Calculated properties

| Formula | Space group | System | Functional | Remark | Result |
|---|---|---|---|---|---|
| tetragonal Ag4Ge | P4/nbm | - | PET-OMAD-S (machine-learned potential) | - | lowest zone-center optical phonon frequency (negative if imaginary) -59.28 1/cm |
| tetragonal AuIr2Zr | P4/mmm | - | PBEsol | - | lowest zone-center optical phonon frequency (negative if imaginary) 111.0 1/cm |
| tetragonal ZnMgS2 | P-4m2 | -0.75% (001) biaxial strain | PBEsol | - | lowest zone-center optical phonon frequency (negative if imaginary) 95.51 1/cm; ε∞ (isotropic average) 5.024; direction-averaged n(0) 2.241; birefringence n∥ − n⊥ relative to the optic axis -0.027 |
| orthorhombic Al6CuAg2 | Immm | - | MACE-MPA-0 (machine-learned potential) | - | lowest zone-center optical phonon frequency (negative if imaginary) 78.32 1/cm |
| Mg4Rh2NiAu | R-3m | - | SevenNet-0 (machine-learned potential) | - | lowest zone-center optical phonon frequency (negative if imaginary) 73.44 1/cm |
| rhombohedral ZnCd6 | R-3 | - | HSE06 | - | lowest zone-center optical phonon frequency (negative if imaginary) 32.02 1/cm |
| rhombohedral AlHf2N | R-3m | - | MACE-MPA-0 (machine-learned potential) | - | lowest zone-center optical phonon frequency (negative if imaginary) 93.81 1/cm |
| hexagonal Bi2SnTi6 | P-62m | - | PET-OMat-S (machine-learned potential) | - | lowest zone-center optical phonon frequency (negative if imaginary) 63.53 1/cm |
| monoclinic Bi3Ca3As2PS3 | Cm | - | PET-MAD-S 1.6 (machine-learned potential) | - | lowest zone-center optical phonon frequency (negative if imaginary) 53.48 1/cm |
| tetragonal Co2RuMgC | P4/mmm | - | r²SCAN | - | lowest zone-center optical phonon frequency (negative if imaginary) 110.9 1/cm |
| LiCa4TaNb2O12 | I4/mmm | - | MACE-MPA-0 (machine-learned potential) | - | lowest zone-center optical phonon frequency (negative if imaginary) -225.1 1/cm |
| tetragonal Fe4USi4 | I4/m | - | SevenNet-0 (machine-learned potential) | not the ground state | lowest zone-center optical phonon frequency (negative if imaginary) 71.87 1/cm |
| cubic Li7Co | Fm-3m | - | PET-OMat-S (machine-learned potential) | not the ground state | lowest zone-center optical phonon frequency (negative if imaginary) 92.60 1/cm |
| tetragonal MoZr2Sb | P4/mmm | - | PET-OMat-S (machine-learned potential) | - | lowest zone-center optical phonon frequency (negative if imaginary) 119.7 1/cm |
| TiMo2TaS8 | P-6m2 | - | GFN1-xTB (tight binding) | doubtful: it relaxed to a cell whose proportions differ from the given one's by over 8% | lowest zone-center optical phonon frequency (negative if imaginary) 12.65 1/cm |
| tetragonal TaScP2 | P4/mmm | - | PET-OMAD-S (machine-learned potential) | - | lowest zone-center optical phonon frequency (negative if imaginary) 69.40 1/cm |